DFT results

We ran r²SCAN on BaSrTi2N4 (P4mm) and found that its total magnetic moment per atom is 0.00 μ_B/atom. When Ac2Ba2RaSb2Se2S (R3m) is calculated with r²SCAN+rVV10, the total magnetic moment per atom is 0.00 μ_B/atom. We ran r²SCAN on Fe2BaNaO6 (P1) (remark: the magnetic order is undecided) and found that its total magnetic moment per atom is 0.07 μ_B/atom. When Os2VTa (Fm-3m) is calculated with GGA-PBE, the total magnetic moment per atom is 0.00 μ_B/atom.